Calculated properties

PBEsol on r2SCAN+rVV10 geometries gives a parallel-plate capacitor of wurtzite-type Al0.67Sc0.33N(0001) with both Mo(110) plates grounded (8 cation planes thick, ordered alloy with zigzag chains of the rarer cation, bcc Mo strained to fit the film, single domain, with Ti in place of the metal of the electrode's first plane at its top interface, polarized away from the top interface) (remark: not checked against measurements) an internal electric field along the film normal (positive along the polarization) of 4.9 MV/cm.

PBEsol on r2SCAN+rVV10 geometries gives tetragonal (P4mm) KNbO3(001) sandwiched between short-circuited Fe(001) electrodes (17 cation planes thick, ending in KO, bcc Fe strained to fit the film, abrupt single-domain model) (remark: not checked against measurements; sensitive to the k-mesh; carriers spilled into the film in r2SCAN+rVV10, so barriers and fields reflect a pinned band edge, not the interface) an internal electric field along the film normal (positive along the polarization) of -2.2 MV/cm.